{"formula": "Bi2O2Se", "sg": "#139", "case": "[001] axis strained uniaxially by -1.5%", "xc": "PBE", "energy relative to the unstrained cell [meV/atom]": 1.548, "uniaxial stress, positive in tension [GPa]": -1.528}
{"formula": "In2GaPAs2", "sg": "#156", "case": "+3% strain along [0001], no Poisson relaxation", "xc": "r2SCAN", "energy relative to the unstrained cell [meV/atom]": 9.024, "uniaxial stress, positive in tension [GPa]": 3.694}
{"formula": "ordered Ge0.5Si0.5O2", "sg": "#65", "case": "under biaxial strain of +2.4% in the (001) plane", "xc": "rigid-ion Morse (force field)", "energy relative to the unstrained cell [meV/atom]": 13.50, "mean in-plane stress, positive in tension [GPa]": 9.474}
{"formula": "Ge2SbScSe5", "case": "two-dimensional crystal, in-plane εxx = εyy = +1%", "xc": "PET-OMAD-S (machine-learned potential)", "energy relative to the unstrained cell [meV/atom]": 1.218, "mean in-plane stress, positive in tension [N/m]": 1.296}